ωB97M-V//r²SCAN+rVV10 gives the reaction O-[C3H9Si]* + HfCp2Cl2 → O-Hf(C5H5)2Cl* + [C3H9Si]Cl (HfCp2Cl2 = dichlorobis(cyclopentadienyl)hafnium) at a full inhibitor layer of (dimethylamino)trimethylsilane (bound by SiMe3(NMe2) + H* → SiC3H9* + C2H7N; 2.5 per nm²) on amorphous HfO2 with 6.7 OH per 100 Å² of surface (1.19 nm² supercell) (remark: not checked against measurements; one patch of a glass that a learned potential made) a reaction energy including product desorption, relative to the separated reactants of 0.08 eV.
r²SCAN+rVV10 gives tetragonal (P42/nmc) HfO2 with Co on 9.38% of the cation sites and compensating vacancies on 4.69% of the O sites (stress-free, one quasi-random Hf29Co3O61 cell) (remark: not checked against measurements; the tetragonal cell is distorted, and is tetragonal only on average) a ⟨ε∞⟩ of 4.72.
transition-state theory on RPBE gives an individual Ir atom on the (10-10) surface of Co (remark: the same calculation in r2SCAN+rVV10 missed its lab check on barriers; only a scale, as the barrier is under 3 kT) a k_hop per path along the easiest direction (T = 100 °C) of 1.6e+11 s⁻¹, a k_hop per path along the easiest direction (T = 250 °C) of 3.5e+11 s⁻¹ and a k_hop per path along the easiest direction (T = 400 °C) of 5.3e+11 s⁻¹.
r²SCAN+rVV10 gives the reaction Si-C + NH3 → Si-NH2 + H-C of one molecule with one Si-C bond in non-crystalline SiCN hydrogenated to 39 at.% H (cell formula Si36N22C28H54) (product geometry, one site chosen for a low TS energy (before reaction: bond length 1.96 Å, Si under attack bound to 1 N and 3 C, departing C bound to 1 H and 3 Si at 102°, 111° and 121° from the bond)) (remark: the glass is a bond-switching model) a Bader charge on the attacked Si atom of 2.93 e, a Bader charge on the leaving C atom of -1.38 e, a net atomic charge of the molecule's N from Bader analysis of -1.62 e and a net atomic charge of the transferred H from Bader analysis of -0.05 e.
PBE0-D3(BJ)//ωB97X-D3(BJ) gives gaseous LaBr2 (name: lanthanum dibromide) a vertical ionization energy of 6.02 eV.
hybrid DFT (HSE06) gives substitutional Cu on the Si site (Cu_Si) in sinoite (Si2N2O) (charge 0, spin 3/2, about C1 symmetry, nucleus: N with 2 Si at 1.68 to 1.69 Å and 1 Cu at 1.87 Å, 1.87 Å from the atom with the most spin) a ¹⁴N isotropic hyperfine coupling constant of 7.67 MHz, an axial part b of the ¹⁴N hyperfine interaction (A∥ = a_iso + 2b) of 4.46 MHz, a CQ(¹⁴N) of -2.17 MHz, a nuclear quadrupole coupling asymmetry η of 0.73, a Voronoi spin population of the atom of 0.276 electrons and a s-orbital spin population in the atom's PAW sphere of 0.011 electrons.
RPBE on PBEsol geometries predicts that substitutional Ta (Rh site) at the 1/2⟨110⟩ dislocation of edge character in Rh (Fm-3m) (b = 1/2⟨110⟩, line direction ⟨112⟩, slip plane (111), defect spacing of 9.3 Å along the line) (remark: the same calculation in r2SCAN missed its lab check in other metals) has a defect–dislocation interaction energy, with attraction counted as positive of 0.39 eV.
PBE0-D3(BJ) predicts that the gas-phase reaction WOF4(SMe2) → WOF4 + Me2S has a W-L bond length in the reactant (L = leaving ligand, bound through S) of 2.841 Å, a total Mayer-Wiberg bond order to the leaving ligand of 0.23, a reciprocal of the compliance constant of the bond that breaks of 53 N/m, a Bader charge of the leaving ligand in the reactant of 0.14 e and a bond snapping energy (electronic, unrelaxed fragments) of 97 kJ mol⁻¹.
transition-state theory on optB88-vdW//r²SCAN+rVV10 predicts that HfCl4 adsorbed on a full inhibitor layer of benzotriazole (bound by benzotriazole → C6H5N3*; 1.9 per nm²), less one molecule per cell, on bare Ru(0001) slab (in-plane cell area 1.57 nm², pressure of the gas 10 Pa) (remark: not checked against measurements; with estimated vibrations) has a log10 θeq of the intact molecule at 250 °C, neglecting reactions of 0.0.
rev-vdW-DF2 gives single Na atom on S-deficient freestanding monolayer 1H-TaS2, one S atom removed from the top surface (remark: the same calculation in r2SCAN+rVV10 missed its lab check; a site away from the opening is lower) a binding energy at the most stable site, relative to the free atom (positive = bound) of 2.56 eV, a formation energy at the most stable site, referenced to bulk Na of -1.54 eV and a most favorable site energy, adatom on the perfect sheet as reference of 0.46 eV.
HSE06 (relaxed in HSE06) predicts that fluorine incorporated in place of oxygen in an amorphous Ga-Zn-O network (Ga-to-Zn ratio of 1 to 1) (O site, original bond lengths 1.80 Å (Ga), 1.85 Å (Zn), 1.96 Å (Zn), Fermi energy at the CBM, relative to ½F2 and ½O2) (remark: a learned potential made the glass; not checked against measurements; one site in one model; includes a lasting rearrangement of the glass) has an energy required to form the defect in charge state +1 of -0.06 eV.
non-spin-polarized r²SCAN+rVV10//rev-vdW-DF2 in VASP gives the reaction cyclo[CH2CHCHCHCHCH]* → C6H6* + H* on tetragonal WSi2(112) (remark: the same calculation in rev-vdW-DF2 missed its lab check; these minima needn't be the lowest) a forward barrier height from the neighbouring reactant-side minimum to the transition state of 0.283 eV and an intrinsic reverse barrier from the local minimum adjoining the transition state on the product side of 0.616 eV.
ωB97M-V/C-PCM//B3LYP-D4 gives Ge–Ge bond scission in the Ge model cluster Ge(GeH3)2(OH)–GeH3 by F⁻(aq) (explicit solvation by 3 extra waters, 1 molar etchant, direct channel, not via an adduct) (remark: this method missed its lab check) a G(reactant complex) − G(separated reactants) at 25 °C of 28.9 kJ mol⁻¹, a ΔG of the intermediate vs. separated reactants (bond broken, new group bound to the center, 25 °C) of 98.7 kJ mol⁻¹, a ΔG(separated reactants → TS2) at 25 °C (H transfer) of 123.1 kJ mol⁻¹ and a relative free energy of the product complex (PC) at 25 °C, with the sum of the isolated reactants set to zero of 56.1 kJ mol⁻¹.
LAK on r²SCAN geometries predicts that an O atom (bonded to 2 In and 2 Zn; 3.23 Å from the defect) at an O vacancy (charge 0; the missing O was bonded to 4 In; nearest metals In at 1.7 Å, In at 1.8 Å, In at 2.5 Å, Zn at 2.9 Å and In at 2.9 Å) in amorphous indium zinc oxide with an atomic In:Zn ratio of 1:2 (remark: such values missed their lab check; a learned potential made the glass; includes a lasting rearrangement of the glass) has a ¹⁷O C_Q of 2.04 MHz.
r²SCAN+rVV10//rev-vdW-DF2 gives transfer of CO from adsorbed Co(CO) to the Co/Si-terminated CoSi2(110) surface, leaving Co* (remark: the same calculation in rev-vdW-DF2 missed its lab check) an activation energy (Ea) relative to the adsorbed reactant state of 0.66 eV.
harmonic transition-state theory on optB88-vdW//rev-vdW-DF2 predicts that the ring-opening step cyclo[CCCHCHCH]* → CCHCHCHC* on the Si-terminated TaSi2(10-12) surface (remark: the same calculation in rev-vdW-DF2 missed its lab check on barriers) has a decadic logarithm of the backward rate coefficient in s⁻¹ at 300 °C of 4.1.